DFT results

formula  space group  method  result
Zn2STe  P3m1  DFT (PBEsol)  bulk modulus K 60 GPa
trigonal Al2AsGa2N3  P3m1  DFT (r2SCAN)  lowest optical-branch frequency at the BZ center (negative for an imaginary mode) 62.33 cm^-1